Simulation summary

At the r²SCAN level, tin (Sn) (space group Fm-3m) (-2.4% uniaxial strain parallel to [111]) shows a DOS near EF (about ±0.2 eV) of 0.495 states/eV per atom and a mean Fermi velocity ⟨vF⟩ of 15.97 10⁵ m/s.
According to GGA-PBEsol, NaFeMnO4 (space group Imma) (+0.75% uniaxial strain along [001]) has a DOS near EF (about ±0.4 eV) of 0.345 states/eV per atom, a spin polarization near EF of -10.16 % and a maximum site-projected spin moment of 3.827 μB.